At the DFT-HSE06 level, the potassium gold bromide K5AuBr4 (C2/m) shows a calculated band gap of 4.0 eV.

According to r2SCAN+rVV10, the cesium sodium lithium phosphide CsNaLiP (R3m) has a calculated band gap of 0.4 eV.

According to DFT-HSE06, the cesium thallium telluride Cs3TlTe4 (Immm) has a calculated band gap of 0.6 eV.

At the DFT-HSE06 level, the silver manganese indium telluride AgMnIn2Te4 (Fmm2) shows a calculated band gap of 0.0 eV.

According to DFT-HSE06, the yttrium cobalt selenide Y7CoSe5 (Cmc2_1) has a calculated band gap of 0.0 eV.

According to DFT-r2SCAN, Ti2RhPdCu2Al2 (P-4m2) has a calculated band gap of 0.0 eV.

At the DFT-HSE06 level, the silver tin fluoride Ag2SnF8 (C2/m) shows a calculated band gap of 2.6 eV.

According to DFT-HSE06, C10H10Cd2N4O10 (P21/c) has a calculated band gap of 4.4 eV.